First-principles data

the gas-phase ion-pair formation e⁻ + StBu → tBu⁺ + S⁻ + e⁻ (parent molecule: tert-butanethiyl radical) was studied in B2GP-PLYP-D3(BJ)//ωB97X-D3(BJ) (remark: not checked against measurements), where its thermochemical threshold energy at 0 K equals 7.58 eV.
Ru(C2H5)Cp(CO) adsorbed on Ru(0001) was studied in r2SCAN+rVV10//rev-vdW-DF2 (remark: the same calculation in rev-vdW-DF2 missed its lab check; some starts fell apart, so it may be short-lived), where its formation energy (against Ru(s), CH4(g), H2O(g) and H2(g)) equals 7.71 eV.